Q: What does r2SCAN meta-GGA give for BaPd<sub>2</sub>Zn<sub>2</sub> (space group Fddd, No. 70)?
A: The interband ε<sub>2</sub> at 3 eV is 7.7 and the interband ε<sub>2</sub> at 5 eV is 4.2.

Q: What does r2SCAN meta-GGA give for NbW<sub>4</sub> (space group C2/m, No. 12)?
A: The interband ε<sub>2</sub> at 3 eV is 21 and the interband ε<sub>2</sub> at 5 eV is 22.

Q: What does r2SCAN meta-GGA give for ZrCu4Ge2 (space group P42/mnm)?
A: The interband ε<sub>2</sub> at 0.5 eV is 67, the interband ε<sub>2</sub> at 0.75 eV is 40, the interband ε<sub>2</sub> at 1 eV is 35, the interband ε<sub>2</sub> at 1.25 eV is 28, the interband ε<sub>2</sub> at 1.5 eV is 18 and the interband ε<sub>2</sub> at 2 eV is 17.

Task: estimate the r²SCAN+rVV10 result for Y<sub>8</sub>PdGe<sub>3</sub>Te<sub>4</sub> (space group R-3m, No. 166).
Answer: interband ε<sub>2</sub> at 3 eV 10 and interband ε<sub>2</sub> at 5 eV 9.5

Q: What does r2SCAN meta-GGA give for LaCu<sub>2</sub>GeN (space group Cmcm, No. 63)?
A: The interband ε<sub>2</sub> at 0.5 eV is 41, the interband ε<sub>2</sub> at 0.75 eV is 22, the interband ε<sub>2</sub> at 1 eV is 18, the interband ε<sub>2</sub> at 1.25 eV is 16, the interband ε<sub>2</sub> at 1.5 eV is 13 and the interband ε<sub>2</sub> at 2 eV is 8.1.

Q: What does r2SCAN meta-GGA give for Li2CdPb (space group F-43m)?
A: The interband ε<sub>2</sub> at 3 eV is 25 and the interband ε<sub>2</sub> at 5 eV is 3.2.

Task: estimate the r2SCAN meta-GGA result for La<sub>2</sub>Cu<sub>2</sub>SnGe (space group P-6m2, No. 187).
Answer: interband ε<sub>2</sub> at 0.5 eV 6.6, interband ε<sub>2</sub> at 0.75 eV 17, interband ε<sub>2</sub> at 1 eV 32, interband ε<sub>2</sub> at 1.25 eV 36, interband ε<sub>2</sub> at 1.5 eV 20 and interband ε<sub>2</sub> at 2 eV 14

Q: What does r2SCAN meta-GGA give for Ca3IrN3 (space group P63/m)?
A: The interband ε<sub>2</sub> at 3 eV is 1.3 and the interband ε<sub>2</sub> at 5 eV is 5.3.

Q: What does r2SCAN meta-GGA give for ZrTi<sub>6</sub>Sb<sub>6</sub> (space group P6/mmm, No. 191)?
A: The interband ε<sub>2</sub> at 0.5 eV is 43, the interband ε<sub>2</sub> at 0.75 eV is 43, the interband ε<sub>2</sub> at 1 eV is 40, the interband ε<sub>2</sub> at 1.25 eV is 28, the interband ε<sub>2</sub> at 1.5 eV is 22 and the interband ε<sub>2</sub> at 2 eV is 19.

Task: estimate the r2SCAN meta-GGA result for ZrCuIn<sub>2</sub> (space group P4/mmm, No. 123).
Answer: interband ε<sub>2</sub> at 0.5 eV 20, interband ε<sub>2</sub> at 0.75 eV 21, interband ε<sub>2</sub> at 1 eV 21, interband ε<sub>2</sub> at 1.25 eV 17, interband ε<sub>2</sub> at 1.5 eV 14 and interband ε<sub>2</sub> at 2 eV 17

Task: estimate the r2SCAN meta-GGA result for VNi<sub>5</sub>Ga<sub>4</sub> (space group P4/mmm, No. 123).
Answer: interband ε<sub>2</sub> at 0.5 eV 77, interband ε<sub>2</sub> at 0.75 eV 33, interband ε<sub>2</sub> at 1 eV 22, interband ε<sub>2</sub> at 1.25 eV 16, interband ε<sub>2</sub> at 1.5 eV 14 and interband ε<sub>2</sub> at 2 eV 14

Task: estimate the r²SCAN+rVV10 result for La8Sn3Te4S (space group R-3m).
Answer: interband ε<sub>2</sub> at 0.5 eV 3.5, interband ε<sub>2</sub> at 0.75 eV 4.4, interband ε<sub>2</sub> at 1 eV 8.5, interband ε<sub>2</sub> at 1.25 eV 9.6, interband ε<sub>2</sub> at 1.5 eV 9.6 and interband ε<sub>2</sub> at 2 eV 9.0

Q: What does r²SCAN+rVV10 give for La2AlSe (space group Cmcm)?
A: The interband ε<sub>2</sub> at 0.5 eV is 43, the interband ε<sub>2</sub> at 0.75 eV is 38, the interband ε<sub>2</sub> at 1 eV is 25, the interband ε<sub>2</sub> at 1.25 eV is 15, the interband ε<sub>2</sub> at 1.5 eV is 11 and the interband ε<sub>2</sub> at 2 eV is 10.

Q: What does r2SCAN meta-GGA give for ScZn<sub>4</sub> (space group I4/mmm, No. 139)?
A: The interband ε<sub>2</sub> at 3 eV is 17 and the interband ε<sub>2</sub> at 5 eV is 5.3.

Task: estimate the r2SCAN meta-GGA result for Mg3Ir4Ge4 (space group Immm).
Answer: interband ε<sub>2</sub> at 0.5 eV 59, interband ε<sub>2</sub> at 0.75 eV 39, interband ε<sub>2</sub> at 1 eV 25, interband ε<sub>2</sub> at 1.25 eV 21, interband ε<sub>2</sub> at 1.5 eV 19 and interband ε<sub>2</sub> at 2 eV 16

Q: What does r2SCAN meta-GGA give for Mn3CP (space group Cmcm)?
A: The interband ε<sub>2</sub> at 3 eV is 15 and the interband ε<sub>2</sub> at 5 eV is 9.4.

Q: What does r2SCAN meta-GGA give for Mg2Ni3Zn (space group R-3m)?
A: The interband ε<sub>2</sub> at 0.5 eV is 65, the interband ε<sub>2</sub> at 0.75 eV is 62, the interband ε<sub>2</sub> at 1 eV is 45, the interband ε<sub>2</sub> at 1.25 eV is 32, the interband ε<sub>2</sub> at 1.5 eV is 24 and the interband ε<sub>2</sub> at 2 eV is 14.

Task: estimate the r2SCAN meta-GGA result for YPd<sub>2</sub>Zn<sub>2</sub> (space group I4/mmm, No. 139).
Answer: interband ε<sub>2</sub> at 3 eV 8.2 and interband ε<sub>2</sub> at 5 eV 5.6

Q: What does r2SCAN meta-GGA give for CrB-type YbSi?
A: The interband ε<sub>2</sub> at 3 eV is 11 and the interband ε<sub>2</sub> at 5 eV is 8.8.

Task: estimate the r2SCAN meta-GGA result for RbCuCoSe<sub>3</sub> (space group P2<sub>1</sub>/m, No. 11).
Answer: interband ε<sub>2</sub> at 0.5 eV 14, interband ε<sub>2</sub> at 0.75 eV 9.0, interband ε<sub>2</sub> at 1 eV 3.9, interband ε<sub>2</sub> at 1.25 eV 5.1, interband ε<sub>2</sub> at 1.5 eV 5.3 and interband ε<sub>2</sub> at 2 eV 11

Q: What does r2SCAN meta-GGA give for La<sub>2</sub>Pt<sub>4</sub>B (space group P2<sub>1</sub>/m, No. 11)?
A: The interband ε<sub>2</sub> at 3 eV is 14 and the interband ε<sub>2</sub> at 5 eV is 8.3.

Q: What does r2SCAN meta-GGA give for MoRh<sub>4</sub>Ir (space group Cmmm, No. 65)?
A: The interband ε<sub>2</sub> at 0.5 eV is 154, the interband ε<sub>2</sub> at 0.75 eV is 121, the interband ε<sub>2</sub> at 1 eV is 101, the interband ε<sub>2</sub> at 1.25 eV is 86, the interband ε<sub>2</sub> at 1.5 eV is 70 and the interband ε<sub>2</sub> at 2 eV is 47.

Q: What does r2SCAN meta-GGA give for Zr<sub>2</sub>ZnSi (space group Amm2, No. 38)?
A: The interband ε<sub>2</sub> at 3 eV is 12 and the interband ε<sub>2</sub> at 5 eV is 7.9.

Q: What does r2SCAN meta-GGA give for BaNiAuP (space group P4/nmm, No. 129)?
A: The interband ε<sub>2</sub> at 3 eV is 5.7 and the interband ε<sub>2</sub> at 5 eV is 6.1.